low-density a-InGaZnO₄ model with ρ = 4.75 g·cm⁻³, O atom (bonded to 3 In at 2.02 to 2.12 Å), sample 4, generated by quenching, no defect introduced | HSE06 on r2SCAN geometries (remark: such values missed their lab check; a learned potential made the glass) | ¹⁷O quadrupolar coupling constant C_Q 6.30 MHz